Simulation summary

r²SCAN run on TaFeRuPt (Pmmm) finished: Ta-5d N(EF) per eV per Ta atom = 0.27, Fe-3d N(EF) per eV per Fe atom = 0.67, Ru-4d N(EF) per eV per Ru atom = 0.43, Pt-5d N(EF) per eV per Pt atom = 0.15
r²SCAN run on Zr3Fe2Cu2P4 (P-3m1, #164) finished: Zr-4d N(EF) per eV per Zr atom = 0.52, Fe-3d N(EF) per eV per Fe atom = 0.85, Cu-3d N(EF) per eV per Cu atom = 0.059, P-3p N(EF) per eV per P atom = 0.066
r²SCAN run on Ag4InAl2 (P3m1, #156) finished: Ag-4d N(EF) per eV per Ag atom = 0.047, In-5s N(EF) per eV per In atom = 0.11, In-5p N(EF) per eV per In atom = 0.31, Al-3p N(EF) per eV per Al atom = 0.28
r²SCAN run on LaIrPd (Imma) finished: La-5d N(EF) per eV per La atom = 0.54, La-4f N(EF) per eV per La atom = 0.072, Ir-5d N(EF) per eV per Ir atom = 0.56, Pd-4d N(EF) per eV per Pd atom = 0.29